Calculated properties

| crystal | symmetry | case | method | vacuum work function [eV] |
|---|---|---|---|---|
| lanthanum nickel silver silicide LaNiAgSi2 | P4/nmm | (100) surface plane, 6.3-Å-thick slab | DFT-PBEsol | 3.94 |